Computed values

| compound | space group | functional | compression modulus [GPa] |
|---|---|---|---|
| V$_5$Mo$_3$ | Pmm2, No. 25 | PBEsol | 227 |